First-principles data

When rhombohedral NaNbO$_{3}$ (space group R3c) ([0001] axis strained uniaxially by +1.5%) is calculated with optB86b-vdW (remark: doubtful), the hole mass (harmonic mean over directions) is 2.763 m_e.
We ran DFT (LDA) on LaAlO$_{3}$ (space group Imma) (-2% (001) biaxial strain) and found that its hole mass (harmonic mean over directions) is 0.965 m_e.
We ran DFT-PBEsol on SrCaO2 (space group R-3m) (+2.4% uniaxial strain along [0001], other dimensions held) and found that its hole mass (harmonic mean over directions) is 0.817 m_e.
When LaTiNO$_{2}$ (space group Pmma) (under 10 GPa pressure) is calculated with DFT (LDA), the hole mass (harmonic mean over directions) is 0.371 m_e.